Computed values

| compound | space group | method | result |
|---|---|---|---|
| Al1 Pb1 Re1 | No. 107 | GGA-PBEsol | VRH shear modulus G 95.75 GPa; modulus of elasticity (Hill average) 233.9 GPa; C11 270.3 GPa; C12 107.5 GPa; C13 86.87 GPa; C33 184.0 GPa |
| Os1 Si2 | No. 123 | SevenNet-l3i5 (machine-learned potential) | VRH shear modulus G 58.87 GPa; modulus of elasticity (Hill average) 157.9 GPa; C11 225.7 GPa; C12 118.3 GPa; C13 122.5 GPa; C33 339.3 GPa |
| C3 Hf1 Si2 | No. 25 | PET-MAD-S 1.6 (machine-learned potential) | VRH shear modulus G 92.39 GPa; modulus of elasticity (Hill average) 238.3 GPa; Poisson's ratio (Hill) 0.290; vL (polycrystal) 7.064 km s⁻¹; transverse sound velocity vt of the polycrystalline aggregate 3.844 km s⁻¹; ΘD (elastic) 557.9 K |
| GeSi4C5 | I-4 | PET-OMAD-S (machine-learned potential) | VRH shear modulus G 165.7 GPa; modulus of elasticity (Hill average) 391.9 GPa; C11 392.8 GPa; C12 94.28 GPa; C13 129.7 GPa; C33 358.8 GPa |